triclinic TeSO5(010) surface (space group #2), outermost layer half a plane of O, subsurface half a plane of O, half a plane of O and O / r2SCAN+rVV10 / theoretical gap at face: 3.49 eV
triclinic NdCuW2O8 (neodymium copper tungsten oxide) (space group #2), (001)-oriented surface, outermost layer half a plane of Cu, subsurface O / r²SCAN (remark: 4f levels left out) / theoretical gap at face: 1.45 eV
orthorhombic Ba2Nb2O7 (barium niobium oxide) (space group #36), (010)-oriented surface, outermost layer O, subsurface BaO / r²SCAN / theoretical gap at face: 3.27 eV
orthorhombic-I zirconium dioxide(121) surface, outermost layer O, subsurface 4 O / r²SCAN / theoretical gap at face: 3.93 eV